Simulation summary

With r²SCAN shifted to the HSE06 gap, we obtain for IrSi₃P₃ (P1, #1) a refractive index at 589 nm in a direction 38° from the b axis of 4.21, a n(589 nm) at 5° from c of 4.88 and a 589 nm refractive index along an indicatrix axis inclined at 51° to a of 4.92.